Simulation summary

Formula; Symmetry; Case; Method; Remark; Hole effective mass m_h* harmonically averaged over directions [m0]
InGaZnO4; R3m; +2% (0001) biaxial strain, out-of-plane dimension fixed; PBE; doubtful; 1.047